DFT results

crystal & symmetry & case & method & remark & isotropic hyperfine interaction with the ²⁹Si nucleus [MHz] & anisotropic ²⁹Si hyperfine constant b (A∥ = a + 2b) [MHz] \\
\hline
diamond cubic Si & Fd-3m & C on Si's site next to interstitial F, charge 0, spin 1/2, about Cs symmetry, nucleus: Si with 4 Si at 2.33 to 2.36 Å, 3.47 Å from the atom with the most spin, mean of 2 alike & HSE06 & this charge is never the stable one; probably depends on the cell's size; the isotropic part lacks core polarization & -20.1 & -0.32 \\